Within r2SCAN, ZnSe (F-43m) with Al on 6.25% of the Zn sites (1.4×10²¹ cm⁻³) (periodic array of neutral dopants, at the undoped r2SCAN lattice, no spin-orbit coupling) (remark: not checked against measurements) is found to have a band velocity relative to the undoped band's (corrected for the array's band folding, at the Fermi surface) of 0.99, a spectral weight kept by the unfolded band (at the Fermi surface) of 97 %, a share of the band on Al (at the Fermi surface) of 5.1 % and a share of the band on the replaced atom before doping (at the Fermi surface) of 3.6 %. Within r2SCAN, yttrium-doped InP (F-43m) with a dopant concentration of 3.1×10²⁰ atoms/cm³ (1.56% of the indium replaced) (periodic array of neutral dopants, at the undoped r2SCAN+rVV10 lattice, no spin-orbit coupling) (remark: not checked against measurements) is found to have a band velocity relative to the undoped band's (corrected for the array's band folding, conduction band, at the level that one electron per dopant would reach) of 0.99, a spectral weight kept by the unfolded band (conduction band, at the level that one electron per dopant would reach) of 95 %, a share of the band on Y (conduction band, at the level that one electron per dopant would reach) of 0.8 % and a share of the band on the replaced atom before doping (conduction band, at the level that one electron per dopant would reach) of 0.9 %.